{"compound": "C₇H₄I₂Se", "space_group": "P2₁/m, no. 11", "method": "rVV10", "B_0 [GPa]": 15}